Q: What does r²SCAN give for a Ca atom occupying a Rb lattice site in Rb2LiInF6 in Fm-3m (1 of 8 replaced)?
A: The net spin moment of the cell is 1 μB.

Task: estimate the r²SCAN result for a neutral vacant B site in Na2B2Se7 in P-1 (44-atom supercell).
Answer: net spin moment of the cell 1 μB and largest spin moment on one atom 0.325 μB

Task: estimate the GGA-PBEsol result for a neutral vacant Hf site in CoHfF6 in R-3 (32-atom supercell) (remark: doubtful: the moment doesn't fit the electron count, so bands are partly filled on this k-mesh).
Answer: net spin moment of the cell 14.83 μB and largest spin moment on one atom 2.872 μB

Q: What does mBJ give for a neutral vacant N site in Al2NP in Pmn2_1 (32-atom supercell)?
A: The net spin moment of the cell is 1 μB and the largest spin moment on one atom is 0.067 μB.